Calculated properties

optB88-vdW run on Pb6S2Se3Te (space group P-3m1), neutral S interstitial, 36-atom cell, from the pure elements finished: E_f = 1.09 eV
PBEsol run on HfTaSi (space group #69) finished: DOS near EF (about ±0.4 eV) = 0.471 states/eV per atom